DFT results

trigonal RhPd2 in P-3m1, #164
functional: DFT (r2SCAN)
remark: the magnetic order is undecided
maximum local magnetic moment: 0.30 Bohr magnetons
magnetic polarization J: 0.18 T
magnitude of the spin polarization at the Fermi level: 6 %
energy advantage of parallel spin alignment over the best alternative arrangement: 0.0 meV per magnetic atom

orthorhombic BaCr2Te4 in Pnma, #62
functional: r2SCAN+rVV10
remark: the magnetic order is undecided
maximum local magnetic moment: 3.21 Bohr magnetons
magnetic polarization J: 0.34 T
magnitude of the spin polarization at the Fermi level: 99 %
energy advantage of parallel spin alignment over the best alternative arrangement: 0.0 meV per magnetic atom

triclinic La2VTe5 in P1, #1
functional: r2SCAN+rVV10
maximum local magnetic moment: 2.31 Bohr magnetons
magnetic polarization J: 0.00 T
magnitude of the spin polarization at the Fermi level: 0.00 %
energy advantage of parallel spin alignment over the best alternative arrangement: -20 meV per magnetic atom

monoclinic CaZn2CoTe4 in Cm, #8
functional: DFT (r2SCAN)
maximum local magnetic moment: 2.09 Bohr magnetons
magnetic polarization J: 0.00 T
magnitude of the spin polarization at the Fermi level: 0.00 %
energy advantage of parallel spin alignment over the best alternative arrangement: -4 meV per magnetic atom

monoclinic NiSe4 in P2/m, #10
functional: r2SCAN+rVV10
remark: the magnetic order is undecided
maximum local magnetic moment: 0.80 Bohr magnetons
magnetic polarization J: 0.00 T
magnitude of the spin polarization at the Fermi level: 0.00 %
energy advantage of parallel spin alignment over the best alternative arrangement: -2 meV per magnetic atom

monoclinic V2SiSe5 in P21/m, #11
functional: r2SCAN+rVV10
maximum local magnetic moment: 1.84 Bohr magnetons
magnetic polarization J: 0.27 T
energy advantage of parallel spin alignment over the best alternative arrangement: 1 meV per magnetic atom

monoclinic GdIn2O4 in P21/m, #11
functional: DFT (r2SCAN)
remark: the magnetic order is undecided
maximum local magnetic moment: 6.86 Bohr magnetons
magnetic polarization J: 0.00 T
magnitude of the spin polarization at the Fermi level: 0.00 %
energy advantage of parallel spin alignment over the best alternative arrangement: -4 meV per magnetic atom

trigonal Mg3Mn2Ge2Te7 in P3m1, #156
functional: DFT (r2SCAN)
maximum local magnetic moment: 4.37 Bohr magnetons
magnetic polarization J: 0.00 T
energy advantage of parallel spin alignment over the best alternative arrangement: -81 meV per magnetic atom

orthorhombic Cu7O3 in Pmmm, #47
functional: DFT (r2SCAN)
maximum local magnetic moment: 0.58 Bohr magnetons
magnetic polarization J: 0.00 T
magnitude of the spin polarization at the Fermi level: 0.00 %
energy advantage of parallel spin alignment over the best alternative arrangement: -37.3 meV per magnetic atom

hexagonal V2Ni3Si in P63/mmc, #194
functional: DFT (r2SCAN)
maximum local magnetic moment: 1.28 Bohr magnetons
magnetic polarization J: 0.64 T
magnitude of the spin polarization at the Fermi level: 2 %
energy advantage of parallel spin alignment over the best alternative arrangement: 9.9 meV per magnetic atom

Rb6NiPd2Cr6Te12 in Fmmm
functional: r2SCAN+rVV10
maximum local magnetic moment: 3.53 Bohr magnetons
magnetic polarization J: 0.00 T
energy advantage of parallel spin alignment over the best alternative arrangement: -62 meV per magnetic atom

Ti3Mn3GeSi2 in Pnma
functional: DFT (r2SCAN)
maximum local magnetic moment: 3.07 Bohr magnetons
magnetic polarization J: 0.00 T
magnitude of the spin polarization at the Fermi level: 0.00 %
energy advantage of parallel spin alignment over the best alternative arrangement: -74 meV per magnetic atom